DFT results

| formula | space group | method | E_form [eV atom⁻¹] |
|---|---|---|---|
| rhombohedral Se6Sn2Ti | R-3 | HSE06+D3(BJ) | -0.65 |
| rhombohedral As3MoTaW | R3 | PET-OMat-S (machine-learned potential) | -0.18 |
| orthorhombic Ag2GaSnSr | Imm2 | r2SCAN-L | -0.32 |
| tetragonal AgAu6 | P4/mmm | DFT-PBEsol | 0.06 |